Simulation summary

At the HSE06 hybrid DFT level, a V_O + NH complex near the a-HfO<sub>2</sub>/a-InGaZn<sub>4</sub>O<sub>7</sub> interface (0.6 Å deep in a-InGaZn<sub>4</sub>O<sub>7</sub>, measured from interface 1) (remark: one site in one model; the passivant doesn't stay bonded at the defect; includes a wider rearrangement of the stack; this method missed its lab check) shows a transition level above valence band of amorphous InGaZn4O7 (+4/0) of 1.45 eV.

At the r2SCAN meta-GGA level, an O vacancy with added H near the interface of amorphous Al2O3 on amorphous InGaZn4O7 (0.7 Å into the amorphous Al2O3 from interface 1) (remark: one site in one model; a metastable level in HSE06; the passivant doesn't stay bonded at the defect; includes a wider rearrangement of the stack; its depth differs with its charge; the same calculation in HSE06 missed its lab check) shows a transition level above valence band of amorphous InGaZn4O7 (+2/+1) of 0.22 eV.